[rev-vdW-DF2] CoNiSi4 (11-20) surface (R-3m), 5.7 Å film: density of states within about 0.2 eV of the Fermi energy = 0.582 states/eV per atom
[GGA-PBEsol] Ti2HfCN2 (I4/mmm), (110) surface, 8.8 Å film: density of states within about 0.2 eV of the Fermi energy = 0.300 states/eV per atom
[PBE+D3(BJ)] Ni3TeP3Cl3 (R3): density of states within about 0.2 eV of the Fermi energy = 0.647 states/eV per atom
[GGA-PBEsol] rock-salt LaSe (Fm-3m), (110) surface, 12.7 Å film: density of states within about 0.2 eV of the Fermi energy = 0.518 states/eV per atom
[r²SCAN] WMo2 (100) surface (Fmmm), 7.8 Å film: density of states within about 0.2 eV of the Fermi energy = 1.083 states/eV per atom
[LDA] FeSe (P4/nmm), two-dimensional crystal, 2 layers (remark: doubtful): density of states within about 0.2 eV of the Fermi energy = 0.740 states/eV per atom
[GGA-PBEsol] δ-TiH2 (Fm-3m): density of states within about 0.2 eV of the Fermi energy = 0.564 states/eV per atom, average band velocity magnitude at EF = 1.948 10⁵ m/s
[GGA-PBE] PdNi2 (10-10) surface (P-3m1), 9.1 Å film: density of states within about 0.2 eV of the Fermi energy = 1.631 states/eV per atom, near-EF spin polarization = -77.05 %, largest atomic spin magnetic moment = 0.822 Bohr magnetons
[LDA] InAlAsSb (11-20) surface (R3m), 5.9 Å film: density of states within about 0.2 eV of the Fermi energy = 0.382 states/eV per atom
[GGA-PBEsol] HfMoP2 (010) surface (Imm2), 6.8 Å film: density of states within about 0.2 eV of the Fermi energy = 0.672 states/eV per atom
[PBE+SOC] Li2Pt (11-20) surface (P6/mmm), 8.3 Å film: density of states within about 0.2 eV of the Fermi energy = 0.309 states/eV per atom
[r²SCAN] Mo2AsP (Pmn21), (100) surface, 8.2 Å film: density of states within about 0.2 eV of the Fermi energy = 0.725 states/eV per atom